Simulation summary

| Formula | Symmetry | Case | Method | Remark | Result |
|---|---|---|---|---|---|
| Ca2ScMoO6 | C2/m | - | DFT-PBEsol | - | DOS within ~0.4 eV of EF 0.381 states/eV per atom; DOS spin polarization near EF 39.04 %; G_Hill 80.34 GPa; VRH-averaged elastic modulus E 207.3 GPa; largest on-site spin moment 0.417 μ_B; Poisson's ratio from the Hill-averaged bulk and shear moduli 0.290 |
| Pt12AgZn3 | P4/mmm | neutral missing Zn atom (VZn) (site 2 of 2), 32-atom supercell | DFT-PBEsol | - | DOS within ~0.4 eV of EF 0.788 states/eV per atom |
| Sr3ScIn12 | P4/mmm | neutral missing Sr atom (VSr) (site 1 of 2), 32-atom supercell | DFT-PBEsol | - | DOS within ~0.4 eV of EF 0.523 states/eV per atom |
| Ca4ZnAl | P4/mmm | neutral missing Zn atom (VZn), 24-atom supercell | r2SCAN+D3(BJ) | - | DOS within ~0.4 eV of EF 0.742 states/eV per atom |
| Y2SbTe | P4/mmm | Bi substituting for Sb, 1 in 8 | DFT (LDA) | doubtful | DOS within ~0.4 eV of EF 0.345 states/eV per atom |
| SrAs3 | C2/m | - | DFT (LDA) | - | DOS within ~0.4 eV of EF 0.164 states/eV per atom |
| kotulskite (PdTe) | P6_3/mmc | Ge replacing Pd (GePd), site fraction 1/16 | DFT-PBEsol | - | DOS within ~0.4 eV of EF 0.508 states/eV per atom |
| Ta5NbC3Se6 | Cm | - | HSE06+D3(BJ) | - | DOS within ~0.4 eV of EF 0.177 states/eV per atom; ΔE_mix vs. R-3m Nb2CSe2 and R-3m Ta2CSe2 -2.176 meV per atom |